DFT results

Task: estimate the r²SCAN result for a (110)-oriented Co2 Ga3 Ni1 surface (P4/mmm) (t_film = 3.9 Å).
Answer: γ_surf 1.3 J m⁻²

Q: What does r²SCAN+rVV10 give for a (112̄0)-oriented F6 Ni1 Pd1 surface (R3̄) (t_film = 9.8 Å)?
A: The γ_surf is 1.0 J m⁻².

Task: estimate the r²SCAN+SOC result for a (100)-oriented Au2 Pd8 Te1 surface (C2/m) (t_film = 6.9 Å) (remark: doubtful: it includes the strain energy of another functional's geometry).
Answer: γ_surf 1.6 J m⁻²

Q: What does EAM (force field) give for the (110) surface of NiAu3 (P4/mmm) (10.2 Å film)?
A: The γ_surf is 1.2 J m⁻².

Q: What does MACE-MPA-0 (machine-learned potential) give for a (112̄0)-oriented Al2 Cu2 Pt1 surface (P3m1) (t_film = 8.1 Å)?
A: The γ_surf is 1.2 J m⁻².

Q: What does GGA-PBEsol give for the (100) surface of HfTi4MoN6 (C2/m) (9.1 Å film)?
A: The γ_surf is 2.7 J m⁻².

Q: What does LDA give for a (101)-oriented alpha-TeO₂ surface (P4₁2₁2) (t_film = 8.1 Å) (remark: doubtful: it includes the strain energy of another functional's geometry)?
A: The γ_surf is 0.5 J m⁻².

Q: What does HSE06 give for a (001)-oriented Eu1 Ir1 Sn2 surface (Cmcm) (t_film = 3.7 Å) (remark: doubtful: it includes the strain energy of another functional's geometry)?
A: The γ_surf is 1.1 J m⁻².

Task: estimate the LDA result for a (100)-oriented In3 Zr1 surface (I4/mmm) (t_film = 8.4 Å) (remark: doubtful: it includes the strain energy of another functional's geometry).
Answer: γ_surf 1.4 J m⁻²

Task: estimate the GGA-PBEsol result for a (100)-oriented Cr1 V8 surface (I4/mmm) (t_film = 4.4 Å).
Answer: γ_surf 2.8 J m⁻²

Task: estimate the HSE06 result for the (010) surface of Zn5S2SeTe2 (Cm) (6.0 Å film).
Answer: γ_surf 0.3 J m⁻²

Task: estimate the r²SCAN result for the (100) surface of TiIr2 (Cmmm) (5.8 Å film).
Answer: γ_surf 3.2 J m⁻²

Q: What does GGA-PBEsol give for a (100)-oriented Al1 B2 N2 P1 surface (I4̄m2) (t_film = 8.9 Å)?
A: The γ_surf is 1.5 J m⁻².

Q: What does HSE12s+SOC give for the (110) surface of Sc5GeTe4 (I4/m) (12.9 Å film) (remark: doubtful: it includes the strain energy of another functional's geometry)?
A: The γ_surf is 0.5 J m⁻².

Q: What does HSE06 give for a (100)-oriented Ag2 F5 H2 surface (Immm) (t_film = 7.1 Å) (remark: doubtful: it includes the strain energy of another functional's geometry)?
A: The γ_surf is 0.2 J m⁻².

Task: estimate the r²SCAN+rVV10 result for the (110) surface of WSnS3Te (Imm2) (10.5 Å film) (remark: doubtful: it includes the strain energy of another functional's geometry).
Answer: γ_surf 0.4 J m⁻²

Q: What does HSE12s give for a (101̄0)-oriented Hf2 Rh4 Sc1 Zn1 surface (R3̄m) (t_film = 3.9 Å) (remark: doubtful: it includes the strain energy of another functional's geometry)?
A: The γ_surf is 2.0 J m⁻².

Task: estimate the SevenNet-0 (machine-learned potential) result for the (001) surface of VPtB (Cmcm) (5.8 Å film).
Answer: γ_surf 2.5 J m⁻²

Task: estimate the MACE-MPA-0 (machine-learned potential) result for a (001)-oriented Ba1 Ni1 Si1 surface (Cmce) (t_film = 11.3 Å).
Answer: γ_surf 1.0 J m⁻²

Q: What does BEEF-vdW give for a (010)-oriented As4 Mo1 V1 surface (Cm) (t_film = 9.8 Å) (remark: doubtful: it includes the strain energy of another functional's geometry)?
A: The γ_surf is 1.4 J m⁻².

Task: estimate the GGA-PBEsol result for a (100)-oriented Br4 Hg1 Tl2 surface (C2/m) (t_film = 11.8 Å).
Answer: γ_surf 0.1 J m⁻²

Task: estimate the PET-OMat-S (machine-learned potential) result for the (110) surface of La4PdAg3 (P4/mmm) (5.3 Å film).
Answer: γ_surf 0.6 J m⁻²

Q: What does MACE-MPA-0 (machine-learned potential) give for a (112̄0)-oriented Ag1 Al4 Co2 surface (R3̄m) (t_film = 5.6 Å)?
A: The γ_surf is 1.4 J m⁻².

Q: What does r²SCAN give for a (100)-oriented Cu1 O1 surface (I4/m) (t_film = 3.4 Å)?
A: The γ_surf is 0.5 J m⁻².